Ca3Zn2As4 (C2/m), (010) face, 4.1 Å thin film by r2SCAN meta-GGA -> theoretical smallest direct gap 1.028 eV
In2Al2BAs5 (R3m), (11-20) face, 6.0 Å thin film by HSE06 hybrid DFT -> theoretical smallest direct gap 0.666 eV
K2Ag2GeS4 (Fddd), (001) face, 20.7 Å thin film by HSE12s -> theoretical smallest direct gap 3.103 eV
Hf4S5SeTe2 (Pm), 2D sheet, 2 ML by SCAN+rVV10 -> theoretical smallest direct gap 0.230 eV
In2ZrCl6 (C2/m), (001) face, 17.2 Å thin film by r2SCAN meta-GGA -> theoretical smallest direct gap 3.096 eV
half-Heusler ZrPdGe (F-43m), (110) face, 10.8 Å thin film by HISS -> theoretical smallest direct gap 0.478 eV
Al6PAs5 (Cm), (010) face, 6.0 Å thin film by HSE06 hybrid DFT -> theoretical smallest direct gap 0.990 eV
Sn5S6 (C2/m) by r2SCAN+D3(BJ) -> theoretical smallest direct gap 0.487 eV